Simulation summary

- clean Mo(110) surface, reaction MoCl5 → MoCl4* + Cl* at a full inhibitor layer of pivalic acid (bound by tBuCOOH → C5H9O* + O* + ½ H2; 2.6 per nm²), less one molecule per cell,, 1.54 nm² periodic slab model: rev-vdW-DF2//r²SCAN+rVV10 (remark: not checked against measurements; its electronic state is in doubt) reaction energy from the separated reactants to the adsorbed products -5.26 eV
- clean W(110) surface, reaction [C5H4N]* + Mo(CO)6 → [C5H4N]Mo(CO)5* + CO at a full inhibitor layer of pyridine (bound by pyridine → C5H4N* + ½ H2; 4.7 per nm²), 1.48 nm² periodic slab model: rev-vdW-DF2//r²SCAN+rVV10 (remark: not checked against measurements) reaction energy from the separated reactants to the adsorbed products 1.83 eV, reaction energy to the fully separated products, referenced to the separated reactants 1.94 eV